DFT results

* monolayer SnO in contact with Ag(100): r2SCAN+rVV10 work of adhesion W_adh for rigid separation 0.824 J m-2, sheet-to-surface distance 2.51 Å, contact work function 4.33 eV, sheet-induced vacuum level shift -0.653 eV
* scheelite-type ZrGeO₄(001)/cubic Ca₃SnO(100) interface: r2SCAN+rVV10 with HSE06 band edges band offset VBM(ZrGeO₄) − VBM(Ca₃SnO) -6.03 eV, band offset CBM(ZrGeO₄) − CBM(Ca₃SnO) -0.448 eV
* P-3m1 SnSe2(0001) on Fm-3m BaTe(100): r2SCAN+rVV10 with HSE06 band edges band offset VBM(SnSe₂) − VBM(BaTe) -0.899 eV, band offset CBM(SnSe₂) − CBM(BaTe) -1.67 eV
* rhombohedral PdCoO₂(011̄5)/hexagonal CdSe(101̄0) interface: r2SCAN+rVV10 (remark: this method failed a lab check: work of separation) ideal work of separation (W_sep) 1.40 J m-2